compound	system	method	remark	result
amorphous In-Ga-Zn oxide (In:Ga:Zn = 3:2:1)	O atom (bonded to 2 In and 1 Ga at 1.87 to 2.12 Å), defect-free, quenched sample 7	HSE06 on r²SCAN geometries	such values missed their lab check; a learned potential made the glass	quadrupole coupling C_Q of ¹⁷O 5.47 MHz
amorphous In-Ga-Zn oxide (In:Ga:Zn = 1:4:1)	O atom (bonded to 3 Ga; 2.59 Å from the defect) at an O vacancy holding one H (charge +1; as H on metal; the missing O was bonded to 2 Ga and 1 Zn; nearest metals Ga at 1.7 Å, Ga at 2.2 Å, Zn at 2.7 Å, Ga at 2.9 Å and Ga at 3.5 Å)	HSE06 on r²SCAN geometries	such values missed their lab check; a learned potential made the glass	quadrupole coupling C_Q of ¹⁷O 4.67 MHz
non-crystalline Ga-Zn oxide of metal composition Ga:Zn = 2:1	O atom (bonded to 3 Ga; 2.82 Å from the defect) at an O vacancy holding one H (charge -1; as H on metal; the missing O was bonded to 2 Ga and 1 Zn; nearest metals Ga at 1.6 Å, Zn at 1.8 Å, Ga at 3.1 Å, Zn at 3.4 Å and Ga at 3.5 Å)	r²SCAN	such values missed their lab check; a learned potential made the glass; metals trap two of the electrons	quadrupole coupling C_Q of ¹⁷O 4.66 MHz; field-gradient asymmetry η 0.49
non-crystalline In-Ga oxide of metal composition In:Ga = 3:1	O atom (bonded to 4 In at 2.15 to 2.43 Å), defect-free, melt-quenched sample 5	r²SCAN	such values missed their lab check; a learned potential made the glass	quadrupole coupling C_Q of ¹⁷O -3.15 MHz; field-gradient asymmetry η 0.87